Calculated properties

Task: estimate the ωB97M-V/SMD//B3LYP-D4 with no outer waters and a literature proton hydration energy result for the aqueous equilibrium [GeCl(OH)3] + Cl⁻ + H⁺ ⇌ [GeCl2(OH)2(H2O)] (remark: not checked against measurements, and ωB97M-V/SMD's mean absolute error on binding constants is 8.1 log units).
Answer: log10 of the equilibrium constant at 25 °C -1.3 and standard Gibbs energy of reaction at 25 °C 7.4 kJ/mol

Q: What does DLPNO-CCSD(T)/CBS//B3LYP-D4 plus ωB97M-V/SMD solvation with no outer waters give for the uptake of dissolved HF by the aqueous [VOF2(H2O)3]⁺ cation to form [VOF2(HF)(H2O)2]⁺ with loss of one H2O (remark: not checked against measurements, and ωB97M-V/SMD's mean absolute error on binding constants is 8.1 log units)?
A: The log10 of the equilibrium constant at 25 °C is -5.5.

Q: What does r2SCAN-D4/SMD//B3LYP-D4 with 12 explicit outer waters give for the aqueous equilibrium [NbO(OH)4(H2O)]⁻ + C3H4O4 ⇌ [NbO(C3H2O4)(OH)2(H2O)]⁻ + 2 H2O (ligand, in any protonation state: malonate) (remark: not checked against measurements, and ωB97M-V/SMD's mean absolute error on binding constants is 1.8 log units)?
A: The log10 of the equilibrium constant at 25 °C is 8.9.

Task: estimate the DLPNO-CCSD(T)/CBS//B3LYP-D4 plus ωB97M-V/SMD solvation with no outer waters result for the complexation of aqueous [Zr(OH)4(H2O)2] by H3PO4 to form [Zr(HPO4)(OH)2(H2O)3] with loss of H2O (ligand, in any protonation state: phosphate) (remark: not checked against measurements, and ωB97M-V/SMD's mean absolute error on binding constants is 8.1 log units).
Answer: log10 of the equilibrium constant at 25 °C 11.8

Task: estimate the ωB97M-V/SMD//B3LYP-D4 with 12 explicit outer waters plus a DLPNO-CCSD(T) correction found without them result for the uptake of dissolved H3PO4 by the aqueous [VO2(H2O)4]⁺ cation to form [VO2(H3PO4)(H2O)3]⁺ with loss of one H2O (ligand, in any protonation state: phosphate) (remark: not checked against measurements, and ωB97M-V/SMD's mean absolute error on binding constants is 1.8 log units; a species often fell apart among outer waters).
Answer: log10 of the equilibrium constant at 25 °C -4.5

Q: What does r2SCAN-D4/SMD//B3LYP-D4 with no outer waters give for the complexation of aqueous [MoO2F(OH)(H2O)2] by HF to form [MoO2F2(H2O)2] with loss of H2O (remark: not checked against measurements, and ωB97M-V/SMD's mean absolute error on binding constants is 8.1 log units)?
A: The log10 of the equilibrium constant at 25 °C is 5.7.

Q: What does r2SCAN-D4/SMD//B3LYP-D4 with 12 explicit outer waters give for the aqueous equilibrium [MoO2(H2PO4)(OH)(H2O)2] + H3PO4 ⇌ [MoO2(H2PO4)2(H2O)2] + H2O (ligand, in any protonation state: phosphate) (remark: not checked against measurements, and ωB97M-V/SMD's mean absolute error on binding constants is 1.8 log units)?
A: The log10 of the equilibrium constant at 25 °C is -3.2.

Q: What does LC-ωPBE-D3(BJ)/SMD//B3LYP-D4 with no outer waters give for the aqueous equilibrium [WO(O2)(OH)2(H2O)2] + H2O2 ⇌ [WO(O2)2(H2O)2] + 2 H2O (ligand, in any protonation state: peroxide) (remark: not checked against measurements, and ωB97M-V/SMD's mean absolute error on binding constants is 8.1 log units)?
A: The log10 of the equilibrium constant at 25 °C is 2.4.

Q: What does r2SCAN-D4/SMD//B3LYP-D4 with 12 explicit outer waters give for [TaO(OH)3(H2O)2](aq) + C4H7NO4 ⇌ [Ta(C4H5NO4)(OH)3](aq) + 3 H2O (ligand, in any protonation state: L-aspartate) (remark: not checked against measurements, and ωB97M-V/SMD's mean absolute error on binding constants is 1.8 log units)?
A: The log10 of the equilibrium constant at 25 °C is 2.7.

Q: What does LC-ωPBE-D3(BJ)/SMD//B3LYP-D4 with no outer waters and a literature proton hydration energy give for the aqueous equilibrium [TiO(H2O)5]²⁺ + Cl⁻ + H⁺ ⇌ [TiCl(OH)(H2O)4]²⁺ + H2O (remark: not checked against measurements, and ωB97M-V/SMD's mean absolute error on binding constants is 8.1 log units)?
A: The log10 of the equilibrium constant at 25 °C is -1.3.

Task: estimate the PBE0-D3(BJ)/SMD//B3LYP-D4 with no outer waters result for the complexation of aqueous [CrO2(OH)2] by HF to form [CrO2F(OH)] with loss of H2O (remark: not checked against measurements, and ωB97M-V/SMD's mean absolute error on binding constants is 8.1 log units).
Answer: log10 of the equilibrium constant at 25 °C 1.0

Task: estimate the DLPNO-CCSD(T)/CBS//B3LYP-D4 plus ωB97M-V/SMD solvation with no outer waters result for the reaction of [WO3(OH)]⁻ with C4H6O6 in water to give [WO2(C4H4O6)(OH)]⁻ and H2O (ligand, in any protonation state: L-tartrate) (remark: not checked against measurements, and ωB97M-V/SMD's mean absolute error on binding constants is 8.1 log units).
Answer: log10 of the equilibrium constant at 25 °C 6.0

Q: What does PBE0-D3(BJ)/SMD//B3LYP-D4 with 12 explicit outer waters give for the complexation of aqueous [Ge(C2H3O2)(OH)3(H2O)] by C2H4O2 to form [Ge(C2H3O2)(C2H4O2)(OH)3] with loss of H2O (ligand, in any protonation state: acetate) (remark: not checked against measurements, and ωB97M-V/SMD's mean absolute error on binding constants is 1.8 log units)?
A: The log10 of the equilibrium constant at 25 °C is -2.8.

Q: What does LC-ωPBE-D3(BJ)/SMD//B3LYP-D4 with no outer waters give for the aqueous equilibrium [WO3(OH)]⁻ + H3PO4 + H2O ⇌ [WO2(HPO4)(OH)(H2O)2]⁻ (ligand, in any protonation state: phosphate) (remark: not checked against measurements, and ωB97M-V/SMD's mean absolute error on binding constants is 8.1 log units)?
A: The log10 of the equilibrium constant at 25 °C is 4.2.

Task: estimate the r2SCAN-D4/SMD//B3LYP-D4 with no outer waters result for the reaction of [AsO2(OH)2]⁻ with H4SiO4 in water to give [AsO2(H3SiO4)(OH)]⁻ and H2O (ligand, in any protonation state: silicate) (remark: not checked against measurements, and ωB97M-V/SMD's mean absolute error on binding constants is 8.1 log units).
Answer: log10 of the equilibrium constant at 25 °C -0.3

Q: What does ωB97M-V/C-PCM//B3LYP-D4 with no outer waters give for the complexation of aqueous [Ta(O2)(OH)3(H2O)2] by H2O2 to form [Ta(O2)2(OH)(H2O)3] with loss of H2O (ligand, in any protonation state: peroxide) (remark: not checked against measurements, and ωB97M-V/SMD's mean absolute error on binding constants is 8.1 log units)?
A: The log10 of the equilibrium constant at 25 °C is -0.9.

Q: What does LC-ωPBE-D3(BJ)/SMD//B3LYP-D4 with no outer waters give for the aqueous equilibrium [CrOF4(OH)]⁻ + HF ⇌ [CrOF5]⁻ + H2O (remark: not checked against measurements, and ωB97M-V/SMD's mean absolute error on binding constants is 8.1 log units)?
A: The log10 of the equilibrium constant at 25 °C is -2.3.

Task: estimate the r2SCAN-D4/SMD//B3LYP-D4 with 12 explicit outer waters result for the reaction between neutral C6H6O2 and the [VO2(H2O)4]⁺ cation in water that yields [VO(C6H5O2)(OH)(H2O)2]⁺ and releases 2 H2O (ligand, in any protonation state: catecholate) (remark: not checked against measurements, and ωB97M-V/SMD's mean absolute error on binding constants is 1.8 log units).
Answer: log10 of the equilibrium constant at 25 °C 4.7

Task: estimate the ωB97M-V/SMD//B3LYP-D4 with no outer waters and a literature proton hydration energy result for the conversion of [SbCl(OH)5]⁻ to [SbCl2(OH)4]⁻ in water that consumes one Cl⁻ and one H⁺ and releases one H2O (remark: not checked against measurements, and ωB97M-V/SMD's mean absolute error on binding constants is 8.1 log units).
Answer: log10 of the equilibrium constant at 25 °C 4.8 and standard Gibbs energy of reaction at 25 °C -27.4 kJ/mol

Q: What does PBE0-D3(BJ)/SMD//B3LYP-D4 with no outer waters give for the reaction of [TeO(OH)5]⁻ with C3H4O4 in water to give [Te(C3H2O4)(OH)5]⁻ and H2O (ligand, in any protonation state: malonate) (remark: not checked against measurements, and ωB97M-V/SMD's mean absolute error on binding constants is 8.1 log units)?
A: The log10 of the equilibrium constant at 25 °C is 3.0.

Task: estimate the ωB97M-V/SMD//B3LYP-D4 with no outer waters result for the reaction of [SiO(OH)3]⁻ with C6H6O2 in water to give [Si(C6H4O2)(OH)3]⁻ and H2O (ligand, in any protonation state: catecholate) (remark: not checked against measurements, and ωB97M-V/SMD's mean absolute error on binding constants is 8.1 log units).
Answer: log10 of the equilibrium constant at 25 °C 5.9 and standard Gibbs energy of reaction at 25 °C -33.4 kJ/mol

Q: What does PBE0-D3(BJ)/SMD//B3LYP-D4 with 12 explicit outer waters give for the reaction of [TeO(OH)5]⁻ with C2H4O2 in water to give [TeO(C2H3O2)(OH)4]⁻ and H2O (ligand, in any protonation state: acetate) (remark: not checked against measurements, and ωB97M-V/SMD's mean absolute error on binding constants is 1.8 log units)?
A: The log10 of the equilibrium constant at 25 °C is -1.0.

Q: What does ωB97M-V/SMD//B3LYP-D4 with no outer waters and a literature proton hydration energy give for the ligand exchange [NbOCl(OH)2(H2O)2] + Cl⁻ + H⁺ ⇌ [NbOCl2(OH)(H2O)2] + H2O in water (remark: not checked against measurements, and ωB97M-V/SMD's mean absolute error on binding constants is 8.1 log units)?
A: The log10 of the equilibrium constant at 25 °C is 3.3 and the standard Gibbs energy of reaction at 25 °C is -18.6 kJ/mol.

Task: estimate the ωB97M-V/SMD//B3LYP-D4 with 12 explicit outer waters result for the complexation of aqueous [MoO2(OH)2(H2O)] by C3H4O4 to form [MoO2(C3H3O4)(OH)(H2O)] with loss of H2O (ligand, in any protonation state: malonate) (remark: not checked against measurements, and ωB97M-V/SMD's mean absolute error on binding constants is 1.8 log units).
Answer: log10 of the equilibrium constant at 25 °C 3.1 and standard Gibbs energy of reaction at 25 °C -17.5 kJ/mol

Task: estimate the r2SCAN-D4/SMD//B3LYP-D4 with no outer waters and a literature proton hydration energy result for the ligand exchange [MoCl3(OH)(H2O)2] + Cl⁻ + H⁺ ⇌ [MoCl4(H2O)2] + H2O in water (remark: not checked against measurements, and ωB97M-V/SMD's mean absolute error on binding constants is 8.1 log units).
Answer: log10 of the equilibrium constant at 25 °C 2.0

Task: estimate the ωB97M-V/C-PCM//B3LYP-D4 with no outer waters and a literature proton hydration energy result for the H⁺-consuming complexation of aqueous [Hf(OH)4(H2O)2] by CH3O3S⁻ yielding [Hf(CH3O3S)(OH)3(H2O)2] and H2O (ligand, in any protonation state: methanesulfonate) (remark: not checked against measurements, and ωB97M-V/SMD's mean absolute error on binding constants is 8.1 log units).
Answer: log10 of the equilibrium constant at 25 °C 7.6

Task: estimate the ωB97M-V/SMD//B3LYP-D4 with 12 explicit outer waters result for the aqueous equilibrium [NbO(OH)3(H2O)2] + H3PO4 ⇌ [NbO(H2PO4)(OH)2(H2O)2] + H2O (ligand, in any protonation state: phosphate) (remark: not checked against measurements, and ωB97M-V/SMD's mean absolute error on binding constants is 1.8 log units).
Answer: log10 of the equilibrium constant at 25 °C 4.8 and standard Gibbs energy of reaction at 25 °C -27.2 kJ/mol

Task: estimate the ωB97M-V/SMD//B3LYP-D4 with 12 explicit outer waters plus a DLPNO-CCSD(T) correction found without them result for the aqueous equilibrium [Ti(OH)4(H2O)2] + H3P2O7⁻ + H⁺ ⇌ [TiO(H2P2O7)(H2O)3] + 2 H2O (ligand, in any protonation state: pyrophosphate) (remark: not checked against measurements, and ωB97M-V/SMD's mean absolute error on binding constants is 1.8 log units; a species often fell apart among outer waters).
Answer: log10 of the equilibrium constant at 25 °C 22.1

Q: What does ωB97M-V/SMD//B3LYP-D4 with no outer waters give for the aqueous equilibrium [VO2(H2O)4]⁺ + H4SiO4 ⇌ [VO(H3SiO4)(OH)(H2O)3]⁺ + H2O (ligand, in any protonation state: silicate) (remark: not checked against measurements, and ωB97M-V/SMD's mean absolute error on binding constants is 8.1 log units)?
A: The log10 of the equilibrium constant at 25 °C is 0.0 and the standard Gibbs energy of reaction at 25 °C is 0.0 kJ/mol.

Task: estimate the DLPNO-CCSD(T)/CBS//B3LYP-D4 plus ωB97M-V/SMD solvation with no outer waters result for the reaction of [SiO(OH)3]⁻ with C2H5NO2 in water to give [Si(C2H3NO2)(OH)3]⁻ and H2O (ligand, in any protonation state: acetohydroxamate) (remark: not checked against measurements, and ωB97M-V/SMD's mean absolute error on binding constants is 8.1 log units).
Answer: log10 of the equilibrium constant at 25 °C 6.4

Task: estimate the DLPNO-CCSD(T)/CBS//B3LYP-D4 plus ωB97M-V/SMD solvation with no outer waters result for the aqueous equilibrium [NbO(OH)3(H2O)2] + C5H8O2 ⇌ [NbO(C5H7O2)(OH)2(H2O)] + 2 H2O (ligand, in any protonation state: acetylacetonate) (remark: not checked against measurements, and ωB97M-V/SMD's mean absolute error on binding constants is 8.1 log units).
Answer: log10 of the equilibrium constant at 25 °C 5.9

Q: What does r2SCAN-D4/SMD//B3LYP-D4 with no outer waters and a literature proton hydration energy give for the H⁺-consuming complexation of aqueous [TiO(SO4)(H2O)4] by HSO4⁻ yielding [Ti(SO4)2(H2O)4] and H2O (ligand, in any protonation state: sulfate) (remark: not checked against measurements, and ωB97M-V/SMD's mean absolute error on binding constants is 8.1 log units)?
A: The log10 of the equilibrium constant at 25 °C is -2.8.